First-principles data

An O atom (bonded to 1 In and 2 Ga; 3.15 Å from the defect) at an O vacancy holding one H (charge +1; as H on metal; the missing O was bonded to 2 Ga and 1 Zn; nearest metals Ga at 1.8 Å, Zn at 1.8 Å, Ga at 2.9 Å, Zn at 3.8 Å and Ga at 3.9 Å) in InGaZnO4 in the amorphous phase was studied in HSE06 on r²SCAN geometries (remark: such values missed their lab check; a learned potential made the glass), where its quadrupole coupling C_Q of ¹⁷O equals 5.89 MHz.